Calculated properties

Q: What does HSE06 on r2SCAN geometries give for an O atom (bonded to 3 Ga at 1.85 to 1.92 Å) (the higher in coupling of 2 such) in amorphous Ga₂O₃ (quenched, defect-free, sample ID 6) (remark: such values missed their lab check; a learned potential made the glass)?
A: The quadrupole coupling C_Q of ¹⁷O is 6.55 MHz.

Q: What does optB88-vdW//rev-vdW-DF2 give for HCOOH* → HCO* + OH* on the Mo(321) surface with 2.4 (Cp) nm⁻² preadsorbed (slab cell with a surface area of 1.67 nm²) (remark: the same calculation in rev-vdW-DF2 missed its lab check on clean surfaces' barriers; the layer has a lower arrangement that the search missed)?
A: The activation barrier from the adsorbed reactant is 0.09 eV.

Task: estimate the binary-encounter-Bethe (BEB) theory on Hartree-Fock orbitals with an ωB97M-V threshold result for gaseous ReO3Me (name: methyltrioxorhenium) (remark: not checked against measurements).
Answer: electron-impact ionization rate coefficient (Maxwellian electrons, kT = 2 eV) 8.8e-17 m³/s, electron-impact ionization rate coefficient (Maxwellian electrons, kT = 3 eV) 1e-15 m³/s, electron-impact ionization rate coefficient (Maxwellian electrons, kT = 5 eV) 8.6e-15 m³/s and electron-impact ionization rate coefficient (Maxwellian electrons, kT = 10 eV) 5.6e-14 m³/s

Q: What does transition-state theory with Eckart tunneling on PBE0-D3(BJ)//ωB97X-D3(BJ) give for the protolysis of Rh(Me-amd)(CO)₂ by N₂H₄ in the gas phase, giving Rh(NH₂NH)(CO)₂ and HMe-amd (HMe-amd: N,N'-dimethylacetamidine, Me-amd: N,N'-dimethylacetamidinate) (remark: the same calculation in ωB97M-V missed its lab check on rates; overstated, as the saddle lies below the reactants)?
A: The log10 of the rate constant in cm³ molecule⁻¹ s⁻¹ (100 °C, high-pressure limit) is -13.4, the log10 of the rate constant in cm³ molecule⁻¹ s⁻¹ (200 °C, high-pressure limit) is -12.5, the log10 of the rate constant in cm³ molecule⁻¹ s⁻¹ (300 °C, high-pressure limit) is -12.6 and the log10 of the rate constant in cm³ molecule⁻¹ s⁻¹ (400 °C, high-pressure limit) is -12.9.

Task: estimate the r2SCAN ΔSCF on r2SCAN+rVV10 geometries result for a C atom (bonded to 3 H and C) of intact adsorbed AlH3(NEtMe2) on bare Cu(111) (coverage 1.14 per nm²) (remark: not checked against measurements; at best metastable, as a reacted form is lower).
Answer: initial-state part of the C 1s shift (relative to C bonded to 3 H and C in gaseous AlH3(NEtMe2), after adding the adsorbate-free surface's work function) 1.34 eV

Task: estimate the r2SCAN result for Ge on Al's site next to Zr on Al's site in alpha-Al2O3 (R-3c) (charge 0).
Answer: Bader charge of O (mean over 3 atoms 1.9 Å from the defect's centre) -1.54 e, Bader charge of O (mean over 3 atoms 2.6 Å from the defect's centre) -1.55 e, Bader charge of Al (mean over 2 atoms 2.9 Å from the defect's centre) 2.52 e, Bader charge of O (mean over 3 atoms 3.0 Å from the defect's centre) -1.60 e and Bader charge of Al (mean over 3 atoms 3.1 Å from the defect's centre) 2.52 e

Task: estimate the TASK result for a Ga vacancy near the SiO₂/GaN interface, polar faces (0.6 Å into GaN from interface 1, Ga-polarity (0001) face of GaN touching SiO₂, 3 bonds to N and 1 to O) (remark: one site in one model; shallow levels aren't counted; a nearby site is lower; a lower state of another sort isn't counted; includes a wider rearrangement of the stack).
Answer: stable charge with the Fermi level at the VBM of GaN 3 e and stable charge with the Fermi level at the CBM of GaN -3 e

Task: estimate the r2SCAN result for an H atom (of a hydroxyl; nearest O at 0.974 and 2.35 Å; its O has Ga at 1.95 Å (which has 5 O), Ga at 1.99 Å (5 O)) at interstitial H (charge +1; as a hydroxyl; nearest metals Ga at 2.5 Å, Ga at 2.5 Å, Ga at 3.3 Å, Zn at 3.4 Å and Ga at 3.5 Å) in amorphous oxide with a metal composition of In:Ga:Zn = 1:3:2 (remark: such values missed their lab check, which had only other elements; a learned potential made the glass).
Answer: quadrupole coupling C_Q of ²H 0.274 MHz and field-gradient asymmetry η 0.10

Task: estimate the HSE06 on r2SCAN geometries result for an O atom (bonded to 1 In, 2 Ga and 1 Zn at 1.89 to 2.13 Å) in amorphous oxide with a metal composition of In:Ga:Zn = 3:2:1 (quenched, defect-free, sample ID 8) (remark: such values missed their lab check; a learned potential made the glass).
Answer: quadrupole coupling C_Q of ¹⁷O -2.77 MHz

Task: estimate the HSE06 result for missing O atom with 2 H atoms added, near the boundary of monoclinic HfO₂(001) on amorphous SiO₂ (5.9 Å from interface 1, on the monoclinic HfO₂ side) (remark: one site in one model; its depth differs with its charge).
Answer: net spin moment (charge state -1) 1 μB and largest Hirshfeld spin of one atom, on Hf (charge state -1) 0.38 μB

Q: What does ωB97M-V/SMD//B3LYP-D4 give for bond-breaking attack by water, assisted by H2NCH2CH2NH2, on the Si–C bond of the low-k SiOCH model cluster Si(OH)F₂–CH₃ in the aqueous phase (associative pathway, 3 additional explicit waters, etchant concentration 1 mol/L) (remark: this method missed its lab check)?
A: The Gibbs energy barrier at 25 °C (largest rise from the reactants or any minimum reached first) is 143.5 kJ/mol, the log10 of the Eyring rate per bond in s⁻¹ (25 °C, 1 mol/L of etchant) is -12.3 and the log10 of the second-order Eyring rate constant per bond in L mol⁻¹ s⁻¹ (25 °C, dilute limit) is -11.7.

Task: estimate the harmonic transition-state theory on RPBE//rev-vdW-DF2 result for Ni(CO)₄* ⟶ Ni(CO)₃* + CO* on Ni/Si-terminated NiSi(111) with a prior CO areal density of 6.9 per nm² (slab cell with a surface area of 1.16 nm²) (remark: the surface itself rearranges; the layer rearranges into a higher form than its reference, and a lower one may exist; may be too fast, as any rise to the separated fragments isn't counted; the reactant is unbound in this method, so this means little).
Answer: log10 of the forward rate constant in s⁻¹ (200 °C) -6.7, log10 of the forward rate constant in s⁻¹ (300 °C) -3.9 and log10 of the forward rate constant in s⁻¹ (400 °C) -1.9

Q: What does RPBE//rev-vdW-DF2 give for the surface reaction SiI₃CH₃_ads → CH₃_ads + SiI₃_ads at the Si/Ti-terminated (0001) surface of Ti₅Si₃ (remark: the program warned about an electronic state; it probably has a faster way to split; only an estimate, as no saddle converged; further bonds break past the saddle)?
A: The activation barrier from the adsorbed reactant is 0.87 eV and the energy of the transition state relative to the gas-phase reactant is 0.51 eV.

Task: estimate the r2SCAN result for a Ga atom (bonded to 4 O; 3.01 Å from the defect) at interstitial H (charge -1; as H on metal; nearest metals Ga at 1.6 Å, Ga at 2.0 Å, Ga at 2.9 Å, Ga at 3.0 Å and In at 3.1 Å) in amorphous indium-gallium oxide (1:2 In:Ga) (remark: such values missed their lab check; a learned potential made the glass; usually not the lowest form at this charge).
Answer: quadrupole coupling C_Q of ⁷¹Ga 12.9 MHz and field-gradient asymmetry η 0.09

Q: What does r2SCAN give for N on P's site next to P on In's site in zinc-blende InP (F-43m) (charge 0, C3v symmetry, atom: the defect's N, with 3 In as neighbours) (remark: further local modes may be missing)?
A: The single-atom (Einstein) wavenumber (stiffest axis, with all other atoms held) is 572 cm-1, the single-atom (Einstein) wavenumber (middle axis, with all other atoms held) is 572 cm-1 and the single-atom (Einstein) wavenumber (softest axis, with all other atoms held) is 186 cm-1.

Q: What does PBE0-D3(BJ)//ωB97X-D3(BJ) give for the reactant complex of the gas-phase oxidative addition RhCl(CO)2 + SiHCl3 → RhH(SiCl3)Cl(CO)2 (singlet) (remark: not checked against measurements)?
A: The enthalpy at 298 K relative to the separated reactants is -59.2 kJ/mol.

Q: What does r2SCAN ΔSCF on r2SCAN+rVV10 geometries give for a C atom (in C2H6N; bonded to 3 H and N; one of 2 alike) of the adsorbed product of the step Ta(NMe2)5 → Ta(NMe2)4* + NMe2* on clean Ge(100)-p(2×2) surface with asymmetric dimers (adsorbed at a surface density of 0.78 × 10¹⁴ per cm²) (remark: not checked against measurements; the product may have lower forms)?
A: The core-level C 1s binding-energy shift (relative to C bonded to 3 H and N in gaseous Ta(NMe2)5) is -0.29 eV, the initial-state part of the C 1s shift (relative to C bonded to 3 H and N in gaseous Ta(NMe2)5) is 1.25 eV and the final-state (screening) part of the C 1s shift (relative to C bonded to 3 H and N in gaseous Ta(NMe2)5) is -1.54 eV.

Q: What does rev-vdW-DF2 give for the band of the Hf-O stretch of OH bonded to two Hf (one mode per cell) at the reacting site before the step O-H* + O-HfCl3* → (O)2HfCl2* + HCl (earlier: HfCl4 binds at O-H and loses Cl as HCl) on a-HfO₂ (6.7 OH/nm²) (1.2 nm² per periodic cell) (remark: one small patch, and a learned potential made the glass)?
A: The mean length of the stretching bonds is 2.112 Å.

Q: What does HISS give for interstitial F in bixbyite In2O3 (Ia-3) (net spin 2 μB at charge +1 and 1 μB at charge 0) (remark: the same atoms are lower as another defect; the host also self-traps holes; from an extrapolated curve; such barriers missed their lab check, and real ones can be far lower)?
A: The classical capture barrier from the configuration-coordinate curves (hole capture at charge 0) is 0.05 eV and the Marcus capture barrier (hole capture at charge 0) is 0.07 eV.

Q: What does HSE06 give for the Sc–Ta complex (Sc_Zr–Ta_Zr) in baddeleyite (ZrO₂) (charge +1, spin 1/2, about C1 symmetry, nucleus: O with 3 Zr at 2.06 to 2.16 Å, 2.75 Å from the atom with the most spin)?
A: The isotropic ¹⁷O hyperfine coupling a is -5.73 MHz, the axial ¹⁷O hyperfine coupling b (A∥ = a + 2b) is -6.13 MHz, the quadrupole coupling eQVzz/h of ¹⁷O is 0.66 MHz, the field-gradient asymmetry η is 0.50, the net spin on the atom (in its Voronoi cell) is 0.034 electrons and the net s spin on the atom (in its PAW sphere) is 0.001 electrons.

Task: estimate the r2SCAN ΔSCF on r2SCAN+rVV10 geometries result for an N atom (in NH; bonded to H, and to N of the surface; accepting an H bond from N) of reacted atomic N (turned into NH (with H from the slab, on N)) on β-Si₃N₄(0001) termination carrying 6.0 NH₂ + 6.0 NH per nm² (adsorbed at a surface density of 0.67 × 10¹⁴ per cm²) (remark: its lab check passed, but had no case like this; other products may be lower; less sure, as electrons probably drifted into a level that the hole pulls down; about the mean of a spin-split line).
Answer: core-level N 1s binding energy (from the vacuum level of the adsorbate-free surface, calibrated to one measured line) 402.55 eV, core-level N 1s binding-energy shift (relative to the substrate's own line) 2.13 eV and final-state (screening) part of the N 1s shift (relative to the substrate's own line) 0.32 eV

Q: What does r2SCAN give for an O atom (bonded to 2 In and 1 Ga at 1.89 to 2.14 Å) in amorphous oxide with a metal composition of In:Ga:Zn = 4:1:1 (quenched, defect-free, sample ID 5) (remark: such values missed their lab check; a learned potential made the glass)?
A: The quadrupole coupling C_Q of ¹⁷O is 4.84 MHz and the field-gradient asymmetry η is 0.55.

Q: What does binary-encounter-Bethe (BEB) theory on G0W0 levels//ωB97X-D3(BJ) give for gaseous CH3CCl3 (name: 1,1,1-trichloroethane) (remark: not checked against measurements)?
A: The electron-impact ionization rate coefficient (Maxwellian electrons, kT = 2 eV) is 2.4e-16 m³/s, the electron-impact ionization rate coefficient (Maxwellian electrons, kT = 3 eV) is 2.4e-15 m³/s, the electron-impact ionization rate coefficient (Maxwellian electrons, kT = 5 eV) is 1.8e-14 m³/s and the electron-impact ionization rate coefficient (Maxwellian electrons, kT = 10 eV) is 1e-13 m³/s.

Q: What does r2SCAN give for a vacancy of Zn in ZnTe (F-43m) (net spin 1 μB at charge -1 and 0 μB at charge -2) (remark: depends on the cell's size; such values missed their lab check)?
A: The emission width at 0 K (electron capture at charge -1) is 0.09 eV and the emission width at 0 K (hole capture at charge -2) is 0.08 eV.